First-principles data

Calculations on a Pt-on-Si substitution in low quartz (SiO₂) (charge +1, spin 1/2, about C2 symmetry, nucleus: Pt with 4 O at 1.83 to 1.89 Å, part of the defect and with the most spin) with PBEsol on HSE06 geometries (remark: transition-metal guests' couplings missed their lab check; the ground state is unsure; much of the isotropic part may be the PAW potential's error; the orbital term is left out, and may be large) yield an average of the three principal values of the ¹⁹⁵Pt hyperfine tensor of -532 MHz.